Relaxed structures from a DFT study of a Ga vacancy near the interface of Al2SiO5 on GaN(0001)

They can include metastable forms and reference structures, such as a clean host or a free molecule. Learned potentials proposed many of the starting structures, and made any amorphous part.

A periodic cell (Al60Ga149H8N150O152Si30, charge -1, net moment 2 μB), relaxed in HSE06:
549
Lattice="11.037 11.47 0 -11.92 11.47 0 0.5053 -0.5656 23.5528" pbc="T T T"
N -10.485 10.138 0.047
N 0.994 10.138 0.047
N -8.334 12.395 0.031
N 3.146 12.396 0.038
N 0.465 1.665 0.059
N 2.694 3.965 0.088
N -3.409 5.551 0.085
N -1.199 7.847 0.071
N -4.245 8.603 0.054
N 7.24 8.606 0.058
N -2.099 10.871 0.08
N 9.379 10.873 0.084
N 0.029 13.133 0.066
N 2.254 15.435 0.1
N -3.843 17.023 0.086
N -1.636 19.319 0.074
Ga 3.637 7.538 0.536
Ga -3.461 12.196 0.495
Ga 8.016 12.195 0.504
Ga -6.537 12.963 0.498
Ga 4.943 12.963 0.504
Ga -4.345 15.202 0.548
Ga 3.195 19.006 0.541
Ga -0.797 3.004 0.643
Ga 1.414 5.296 0.626
Ga -1.607 6.005 0.614
Ga -4.786 6.824 0.632
Ga -5.633 9.832 0.565
Ga 5.848 9.834 0.565
Ga -8.662 10.556 0.593
Ga 2.818 10.557 0.594
Ga -1.232 14.474 0.65
Ga 7.129 15.201 0.552
Ga -7.414 15.984 0.58
Ga 4.067 15.985 0.591
Ga 0.979 16.77 0.64
Ga -2.044 17.478 0.62
Ga -5.224 18.295 0.63
Ga 0.582 8.333 0.657
Ga -2.545 9.081 0.726
Ga -11.812 11.383 0.72
Ga -0.333 11.38 0.721
Ga -9.68 13.664 0.686
Ga 1.802 13.662 0.698
Ga 0.146 19.804 0.664
Ga -2.982 20.554 0.731
N -3.881 3.739 2.519
N -7.862 7.562 2.537
N 3.615 7.564 2.528
N -5.633 9.879 2.527
N 5.848 9.884 2.528
N -3.449 12.158 2.475
N 8.029 12.159 2.484
N -6.523 12.914 2.475
N 4.956 12.916 2.483
N -4.32 15.21 2.513
N -7.41 15.969 2.547
N -0.792 2.98 2.587
N 1.424 5.296 2.573
N -1.655 6.04 2.569
N -4.757 6.809 2.586
N 0.559 8.335 2.586
N -2.534 9.1 2.64
N -8.722 10.616 2.552
N 2.756 10.62 2.554
N -11.824 11.379 2.634
N -0.347 11.38 2.636
N -9.63 13.662 2.607
N 1.851 13.663 2.619
N -1.229 14.451 2.593
N 4.069 15.968 2.559
N 0.987 16.767 2.589
N -2.091 17.512 2.573
N -5.197 18.282 2.583
N 0.122 19.804 2.594
N -2.971 20.572 2.643
Ga 0.526 1.703 3.248
Ga -2.567 2.469 3.178
Ga 2.748 3.998 3.187
Ga -0.337 4.766 3.211
Ga -3.433 5.525 3.184
Ga -6.533 6.289 3.177
Ga 4.944 6.29 3.165
Ga 1.881 7.062 3.224
Ga -1.206 7.816 3.232
Ga -4.325 8.593 3.207
Ga 7.156 8.597 3.204
Ga -7.4 9.341 3.179
Ga 4.08 9.342 3.172
Ga -10.474 10.118 3.239
Ga 1.003 10.115 3.236
Ga -2.13 10.898 3.224
Ga 9.352 10.901 3.23
Ga -5.204 11.655 3.164
Ga 6.275 11.658 3.174
Ga -8.279 12.394 3.188
Ga 3.204 12.395 3.199
Ga -3.008 13.936 3.169
Ga -6.087 14.698 3.156
Ga 5.393 14.699 3.168
Ga 2.31 15.468 3.2
Ga -0.776 16.238 3.217
Ga -3.872 16.997 3.175
Ga 1.444 18.534 3.238
Ga -1.644 19.288 3.236
Ga 0.087 13.171 3.251
N -2.552 2.465 5.133
N 2.742 3.99 5.137
N -0.335 4.759 5.149
N -3.431 5.524 5.139
N -6.531 6.291 5.134
N 4.947 6.294 5.121
N -7.406 9.352 5.141
N 4.074 9.357 5.131
N -5.196 11.648 5.121
N 6.281 11.654 5.133
N -8.291 12.397 5.138
N -2.991 13.931 5.122
N -6.084 14.699 5.112
N 5.394 14.701 5.125
N -3.866 16.998 5.126
N 0.537 1.697 5.187
N 1.866 7.065 5.16
N -1.212 7.829 5.175
N -4.324 8.593 5.156
N 7.159 8.6 5.152
N -10.49 10.123 5.183
N 0.989 10.123 5.18
N -2.116 10.893 5.167
N 9.367 10.894 5.172
N 3.192 12.404 5.154
N 0.098 13.167 5.193
N 2.304 15.46 5.156
N -0.775 16.23 5.161
N 1.429 18.534 5.181
N -1.65 19.301 5.18
Ga 6.714 6.803 5.748
Ga -4.315 15.21 5.744
Ga 0.098 -0.083 5.833
Ga 2.312 2.209 5.804
Ga -0.786 2.981 5.793
Ga -3.878 3.737 5.769
Ga 4.505 4.51 5.754
Ga 1.433 5.273 5.788
Ga -1.657 6.033 5.776
Ga -4.768 6.8 5.769
Ga -7.833 7.57 5.798
Ga 3.636 7.574 5.774
Ga 0.557 8.34 5.823
Ga -2.556 9.1 5.79
Ga 8.926 9.103 5.796
Ga -5.649 9.867 5.789
Ga 5.829 9.868 5.789
Ga -8.722 10.622 5.82
Ga 2.757 10.62 5.815
Ga -0.348 11.381 5.824
Ga -3.441 12.161 5.793
Ga 8.043 12.163 5.798
Ga -6.532 12.916 5.756
Ga 4.953 12.926 5.78
Ga 1.871 13.68 5.81
Ga -1.232 14.447 5.786
Ga 4.072 15.98 5.774
Ga 0.992 16.743 5.795
Ga -2.101 17.509 5.776
Ga 0.116 19.816 5.828
N 2.309 2.195 7.749
N -0.776 2.982 7.738
N -3.877 3.733 7.72
N 4.503 4.513 7.705
N 1.436 5.285 7.715
N -1.647 6.034 7.712
N -4.773 6.798 7.718
N 6.715 6.802 7.691
N -7.833 7.564 7.742
N 3.631 7.575 7.709
N -2.556 9.1 7.739
N 8.931 9.097 7.747
N -5.655 9.87 7.742
N 5.822 9.868 7.742
N -3.432 12.164 7.741
N 8.054 12.16 7.745
N -6.545 12.919 7.693
N 4.942 12.932 7.726
N -1.224 14.449 7.734
N -4.306 15.211 7.688
N 4.063 15.98 7.725
N 0.995 16.746 7.741
N -2.089 17.51 7.718
N 0.089 -0.092 7.792
N 0.564 8.36 7.771
N -8.731 10.614 7.781
N 2.748 10.619 7.774
N -0.36 11.38 7.783
N 1.863 13.676 7.776
N 0.127 19.829 7.778
Ga -3.422 5.534 8.309
Ga 4.937 6.285 8.327
Ga -1.213 7.822 8.345
Ga -5.216 11.671 8.349
Ga 6.275 11.664 8.348
Ga -6.1 14.714 8.278
Ga -3.873 17.005 8.297
Ga 0.539 1.706 8.403
Ga -2.533 2.479 8.377
Ga 2.743 4.002 8.427
Ga -0.308 4.766 8.373
Ga -6.532 6.282 8.399
Ga 1.888 7.051 8.387
Ga -4.327 8.583 8.361
Ga 7.154 8.579 8.357
Ga -7.411 9.332 8.428
Ga 4.061 9.323 8.427
Ga -2.136 10.873 8.418
Ga 9.353 10.873 8.423
Ga -8.286 12.401 8.408
Ga 3.199 12.392 8.405
Ga 0.081 13.168 8.388
Ga -2.988 13.949 8.37
Ga 5.385 14.718 8.364
Ga 2.312 15.475 8.389
Ga -0.768 16.231 8.353
Ga 1.448 18.53 8.386
Ga -1.646 19.297 8.36
Ga -10.489 10.143 8.471
Ga 0.986 10.142 8.453
N -3.409 5.547 10.233
N 4.984 6.533 10.237
N -5.901 14.541 10.172
N -3.843 17.022 10.229
N -2.526 2.494 10.334
N 2.654 3.974 10.291
N -0.316 4.775 10.317
N 1.88 7.057 10.318
N -1.198 7.816 10.27
N -4.341 8.568 10.302
N 7.152 8.577 10.297
N -5.221 11.693 10.273
N 6.267 11.693 10.273
N -2.955 13.963 10.333
N 5.375 14.734 10.311
N -0.751 16.226 10.304
N 1.453 18.523 10.318
N -1.61 19.282 10.296
N 0.496 1.68 10.356
N -6.541 6.257 10.357
N -7.414 9.298 10.381
N 4.056 9.303 10.379
N 0.97 10.184 10.449
N -2.178 10.868 10.395
N 9.307 10.859 10.4
N -8.294 12.38 10.371
N 3.197 12.39 10.371
N 0.066 13.164 10.352
N 2.298 15.475 10.358
N -10.507 10.167 10.483
Ga -1.645 6.042 10.85
Ga 2.304 2.256 10.896
Ga -3.874 3.793 10.853
Ga -4.759 6.774 10.885
Ga 6.748 6.783 10.911
Ga 0.554 8.327 10.899
Ga -5.64 9.881 10.902
Ga 5.834 9.877 10.895
Ga 4.96 12.935 10.936
Ga 1.848 13.673 10.882
Ga -4.286 15.282 10.879
Ga -2.083 17.513 10.85
Ga 0.142 19.795 10.94
Ga -0.756 3.017 10.966
Ga 1.5 5.267 10.966
Ga -2.57 9.023 10.991
Ga 8.916 9.027 10.995
Ga -0.439 11.405 11.034
Ga 11.043 11.419 11.044
Ga -3.494 12.192 10.96
Ga 8 12.191 10.954
Ga -6.561 12.915 10.98
Ga -1.209 14.475 10.972
Ga 4.058 15.975 11.04
Ga 0.992 16.772 10.954
Ga -7.842 7.522 11.105
Ga -8.674 10.603 11.11
Ga 2.796 10.595 11.099
Ga 3.579 7.521 11.155
H -2.419 8.689 12.482
H -2.891 20.117 12.478
O -5.455 10.331 12.615
O 5.984 10.302 12.616
O 2.203 2.026 12.743
O -3.909 3.828 12.703
O -1.687 5.678 12.7
O -4.63 6.403 12.672
O 0.822 8.285 12.686
O 1.789 13.554 12.745
O -4.339 15.299 12.713
O -2.134 17.136 12.694
O -5.07 17.882 12.685
O 7.883 12.549 12.824
O -3.591 12.562 12.832
O -6.479 13.296 12.808
O 5.005 13.288 12.799
O 0.518 19.651 12.752
O -0.416 0.375 12.901
O -0.376 3.169 12.884
O 1.202 5.471 12.881
O 3.53 7.17 12.938
O -8.185 10.443 12.877
O 3.269 10.507 12.873
O -0.843 11.85 12.893
O -0.81 14.63 12.88
O 3.71 15.629 12.91
O 0.733 16.927 12.855
O 3.117 18.533 12.879
O 4.011 4.08 13.133
Al -4.839 13.738 13.421
Al 6.663 13.733 13.412
Al 0.604 1.775 13.513
Al -0.326 4.848 13.477
Al -3.279 5.427 13.504
Al 0.17 13.244 13.511
Al -0.787 16.304 13.484
Al -3.731 16.899 13.515
Al 3.416 13.7 13.603
Al -8.091 13.795 13.628
Al 1.704 18.128 13.778
Al 2.253 6.52 13.882
Al -2.428 11.664 13.875
Al 9.048 11.658 13.874
O -3.321 10.086 14.013
O 8.139 10.087 13.995
Si -5.011 10.068 14.101
Si 6.454 10.061 14.096
Si 0.556 8.787 14.165
Si 0.114 20.294 14.18
Al -5.12 7.037 14.272
Al 6.344 7.022 14.294
O -10.143 10.205 14.442
Si -8.613 10.828 14.365
Si 2.855 10.801 14.383
Si 3.83 16.235 14.436
O 1.346 10.163 14.476
O -1.423 20.337 14.472
Si 4.309 4.676 14.577
O -3.353 7.033 14.613
O -5.528 8.64 14.621
O 5.967 8.635 14.648
O -0.957 8.812 14.588
O -8.466 12.388 14.64
O -3.789 18.495 14.621
O 2.995 12.373 14.671
Al 8.832 8.627 14.836
O 5.108 17.073 14.831
O -2.727 4.486 14.888
O 5.578 5.584 14.883
Al -2.634 8.622 14.862
O -3.151 15.945 14.881
O 1.197 7.497 15.029
O -4.82 13.864 15.101
O 6.667 13.873 15.085
O 3.652 14.721 15.127
O 2.503 16.975 15.095
O 0.722 19.012 15.072
O 0.758 1.721 15.193
O 2.994 5.477 15.231
O -5.422 11.165 15.179
O 6.045 11.176 15.157
O 0.336 13.184 15.185
O -0.292 5.258 15.267
O -7.752 14.674 15.345
O -0.726 16.729 15.26
O -2.203 12.233 15.453
O 9.248 12.232 15.452
O -7.925 10.297 15.828
O 3.565 10.292 15.84
Si -1.716 4.77 16.035
Si -2.147 16.234 16.031
Al 0.127 6.768 16.403
O -2.891 9.23 16.423
O 8.618 9.236 16.405
Al -0.335 18.237 16.42
Al 1.101 0.873 16.589
Al 5.178 11.084 16.64
Al 0.65 12.321 16.581
Si -5.243 13.899 16.6
Si 6.245 13.907 16.582
Al -6.301 11.067 16.655
Al 3.221 13.858 16.729
O 4.884 12.982 16.838
O -1.385 3.387 16.875
O -10.701 10.612 16.883
O 0.791 10.607 16.899
O -6.563 12.936 16.924
Al -8.216 13.839 16.867
O -1.808 14.851 16.861
O 1.734 3.5 17.037
Al 2.761 4.998 17.043
O -1.791 6.118 16.967
Al -2.413 12.834 17
Al 9.054 12.824 17.003
O 1.31 14.988 16.965
Al 2.327 16.505 16.956
O -2.218 17.584 16.962
O -5.363 15.344 17.25
O 6.155 15.352 17.235
O -9.206 12.446 17.345
O 2.27 12.467 17.316
O 1.461 6.186 17.436
O -0.287 8.16 17.378
Al -8.819 10.629 17.377
Al 2.67 10.646 17.39
O 1.021 17.656 17.414
O -0.756 19.64 17.37
O -4.105 13.112 17.549
O 7.348 13.088 17.54
Al 0.198 3.25 17.741
Al -0.213 14.721 17.709
O 3.558 15.346 17.737
O 3.448 18.076 17.704
O 3.895 6.593 17.755
O -4.774 6.774 17.764
O 6.712 6.775 17.768
Si -3.332 9.697 17.842
Si 8.152 9.697 17.82
O -4.943 10.127 17.788
O 6.541 10.128 17.763
O -0.183 1.395 17.889
O 3.966 3.847 17.902
O -0.613 12.865 17.88
Si 0.411 9.431 17.964
Si -0.046 20.908 17.953
Al -3.048 6.733 18.231
O -9.458 9.049 18.176
O 2.04 9.059 18.192
O -7.272 10.759 18.21
O 4.226 10.801 18.21
O -2.547 11.184 18.234
O 8.931 11.184 18.223
Al -3.482 18.204 18.231
Al 1.967 18.791 18.449
Si -6.167 6.885 18.543
Al 2.408 7.324 18.463
Si 5.326 6.894 18.56
Al -6.365 15.546 18.65
Al 5.103 15.54 18.601
O -3.026 8.44 18.825
O 8.46 8.444 18.809
O -0.179 4.101 19.206
Al -6.042 10.045 19.225
Al 5.454 10.064 19.219
O -0.228 10.191 19.202
Al -1.162 11.615 19.249
Al 10.309 11.617 19.247
O -0.599 15.572 19.171
O -0.673 21.665 19.198
O -2.659 5.317 19.29
O -6.517 8.288 19.3
O 4.984 8.308 19.302
O -3.077 16.784 19.28
Al -4.367 13.195 19.405
Al 7.09 13.197 19.396
O -2.331 2.551 19.484
O -2.749 14.02 19.491
O 5.403 5.587 19.591
O 4.92 17.038 19.562
Si -1.737 4.097 19.691
O -5.702 14.283 19.675
O 5.744 14.278 19.651
Si -2.148 15.566 19.678
O 6.661 11.542 19.971
O -4.827 11.551 19.982
O 2.062 6.972 20.072
O 1.629 18.427 20.054
O -0.795 0.901 20.898
O -1.227 12.369 20.901
O -6.129 10.016 21.084
O 5.351 10.029 21.086
O 1.417 2.569 21.313
O -1.376 3.817 21.316
O 2.318 4.731 21.317
O -2.091 7.31 21.315
O -10.18 11.096 21.311
O 1.301 11.094 21.312
O 0.978 14.038 21.326
O -1.784 15.294 21.305
O 1.881 16.195 21.325
O -2.526 18.775 21.317
O -5.129 7.483 21.36
O 6.357 7.494 21.369
O -8.555 9.038 21.374
O 2.93 9.046 21.378
O -3.448 9.844 21.353
O 8.036 9.847 21.356
O -4.249 13.436 21.366
O 7.206 13.432 21.356
O -7.307 14.106 21.425
O 4.161 14.08 21.429
Al -2.053 2.139 21.534
Al -5.82 5.866 21.521
Al 5.674 5.871 21.527
O 0.272 6.024 21.479
Si 2.421 6.358 21.507
O 4.054 6.679 21.514
Al -6.874 8.428 21.532
Al 4.612 8.437 21.531
O 0.233 8.646 21.468
Si -4.727 10.796 21.484
Si 6.755 10.799 21.485
Al -2.476 13.617 21.532
Si -5.67 14.404 21.528
Si 5.79 14.397 21.525
O -5.213 15.947 21.526
O 6.243 15.94 21.51
O -0.14 17.504 21.49
Si 1.965 17.826 21.504
O 3.602 18.144 21.516
O -0.21 20.12 21.464
Al 0.453 4.234 21.571
Al 0.026 15.705 21.595
Al -3.556 8.13 21.709
Al 7.932 8.134 21.715
Al 0.829 0.993 21.757
Al 3.047 3.213 21.796
Si -9.96 9.592 21.827
Si 1.52 9.59 21.827
Al 0.392 12.46 21.764
Al 2.606 14.677 21.81
Si -0.607 7.316 21.869
Si -1.042 18.789 21.874
H -2.942 4.997 22.62
H -1.588 10.224 22.616
H 9.886 10.229 22.62
H -7.879 11.83 22.566
H 3.601 11.835 22.573
H -3.378 16.47 22.621
N -4.744 11.125 23.256
N 6.737 11.127 23.258
N -2.017 1.929 23.431
N 2.312 6.525 23.373
N -2.447 13.403 23.431
N -5.604 14.158 23.426
N 5.87 14.159 23.427
N 1.872 17.994 23.38
N 0.21 4.17 23.516
N -6.007 5.714 23.54
N 5.474 5.716 23.539
N -6.851 8.738 23.499
N 4.631 8.741 23.499
N -0.225 15.643 23.528
